| formula | space group | theory | remark | result |
|---|---|---|---|---|
| Mn3PtGe | P213 | r²SCAN | - | largest atomic moment 3.93 μB; magnetisation 1.83 T; size of the spin polarisation at Fermi level 61 %; lead of parallel spins over the best other order 24 meV per magnetic atom |
| CrSbTe | #29 | r2SCAN+rVV10 | - | largest atomic moment 3.13 μB; magnetisation 0.48 T; lead of parallel spins over the best other order 32.2 meV per magnetic atom |
| VCuRbS4 | #82 | r²SCAN | - | largest atomic moment 0.12 μB; magnetisation 0.03 T; size of the spin polarisation at Fermi level 7 %; lead of parallel spins over the best other order 4.2 meV per magnetic atom |
| CoTl2I4 | #4 | r2SCAN+U+rVV10 | - | largest atomic moment 2.58 μB; magnetisation 0.00 T; lead of parallel spins over the best other order -2 meV per magnetic atom |
| Co7Zn | Fm-3m | r²SCAN | - | largest atomic moment 2.00 μB; magnetisation 1.63 T; size of the spin polarisation at Fermi level 75 %; lead of parallel spins over the best other order 116 meV per magnetic atom |
| Gd2ONF | #10 | r²SCAN | - | largest atomic moment 6.85 μB; magnetisation 0.00 T; lead of parallel spins over the best other order -5 meV per magnetic atom |
| ReMnNdO6 | #4 | r²SCAN | 4f moments left out | largest atomic moment 3.89 μB; magnetisation 0.00 T; lead of parallel spins over the best other order -28 meV per magnetic atom |
| CuFeSrAs2 | #119 | r²SCAN | - | largest atomic moment 3.04 μB; magnetisation 0.00 T; size of the spin polarisation at Fermi level 0.0 %; lead of parallel spins over the best other order -349 meV per magnetic atom |